Q: What does r2SCAN+rVV10 give for the reaction GeH4(g) + Cl* → H* + GeH3Cl(g) (exchange with a surface group; the two bonds swap partners) at a surface Si atom on chlorine-terminated Si(001)-2×1 surface, in-plane strain −1.5% (positive = tensile) (2.29 nm² simulation cell)?
A: The interatomic distance of the newly created H-Si bond in the reaction product is 1.49 Å.